DFT results

r2SCAN+rVV10 predicts that (Y, Mo)-codoped t-Hf₀.₅Zr₀.₅O₂ (P42/nmc) with dopants on 12.5% and 6.25% of cation sites, respectively (zero pressure, one Hf₁₃Zr₁₃Y₄Mo₂O₆₄ SQS) (remark: the tetragonal cell is distorted, and is tetragonal only on average) has an effective coordination number around Mo of 4.3, an average bond length of Mo of 1.822 angstrom, an effective coordination number around O of 3.2 and an average bond length of O of 2.122 angstrom.